{"formula": "ordered Ga0.875Al0.125As", "sg": "Cmm2", "case": "Ge substitutional on As (GeAs) (site 1 of 4), sublattice concentration 1/16", "xc": "DFT-LDA", "computed widest gap near the Fermi level [eV]": 0.400, "computed gap between filled and empty levels [eV]": 0.000}
{"formula": "PbSiO3", "sg": "P2/c", "case": "neutral O interstitial, 60-atom cell", "xc": "DFT (PBEsol)", "computed widest gap near the Fermi level [eV]": 2.951, "computed gap between filled and empty levels [eV]": 2.951}